DFT results

Within PET-OMat-S (machine-learned potential), CuAgHgSiSe2Te2 (C2) is found to have a min. optical phonon freq. at Γ (imag. as negative) of 16.35 cm⁻¹.
Pd2AgGe (P4/mmm) was studied in MACE-MPA-0 (machine-learned potential), where its min. optical phonon freq. at Γ (imag. as negative) equals 62.25 cm⁻¹.
Within PET-OMat-S (machine-learned potential), K2FeSe2 (Ibam) is found to have a min. optical phonon freq. at Γ (imag. as negative) of 53.61 cm⁻¹.
Within PET-OMat-S (machine-learned potential), K5CuAs2 (R-3m) is found to have a min. optical phonon freq. at Γ (imag. as negative) of 43.16 cm⁻¹.
Within GGA-PBEsol, Sr2SbTaO6 (R-3) (at 6 GPa) is found to have a min. optical phonon freq. at Γ (imag. as negative) of -63.35 cm⁻¹.
CBr3F (Pnma) (at 1.5 GPa) was studied in r2SCAN+D3(BJ), where its min. optical phonon freq. at Γ (imag. as negative) equals 23.51 cm⁻¹.
Within PET-OMat-S (machine-learned potential), ScIr2Cd (Fm-3m) is found to have a min. optical phonon freq. at Γ (imag. as negative) of 109.1 cm⁻¹.
Al8N7As (Fmm2) was studied in GGA-PBEsol, where its min. optical phonon freq. at Γ (imag. as negative) equals 139.9 cm⁻¹.
Within PET-OMat-S (machine-learned potential), NbMoRuIr (F-43m) is found to have a min. optical phonon freq. at Γ (imag. as negative) of -53.00 cm⁻¹.
Within PET-OMat-S (machine-learned potential), Y2LuZn6Al6 (Fmmm) is found to have a min. optical phonon freq. at Γ (imag. as negative) of 53.81 cm⁻¹.
KBa2O6Br (R-3) was studied in MACE-MPA-0 (machine-learned potential) (remark: doubtful), where its min. optical phonon freq. at Γ (imag. as negative) equals 29.01 cm⁻¹.
Within GGA-PBEsol, ordered Ge0.5Si0.5O2 (C222_1) is found to have a min. optical phonon freq. at Γ (imag. as negative) of 61.99 cm⁻¹, an average high-frequency dielectric constant of 2.580 and an orientationally averaged refractive index in the long-wavelength limit of 1.606.
Pt2Cu2Al (R-3m) was studied in GGA-PBEsol, where its min. optical phonon freq. at Γ (imag. as negative) equals 50.44 cm⁻¹.
Within r²SCAN, RbTiPO5 (Pna2_1) is found to have a min. optical phonon freq. at Γ (imag. as negative) of 51.43 cm⁻¹.
Mo3Pt5 (Pmm2) was studied in PET-OMat-S (machine-learned potential), where its min. optical phonon freq. at Γ (imag. as negative) equals 78.84 cm⁻¹.
Within PET-OMat-S (machine-learned potential), NbPt3 (Pm-3m) is found to have a min. optical phonon freq. at Γ (imag. as negative) of 93.78 cm⁻¹.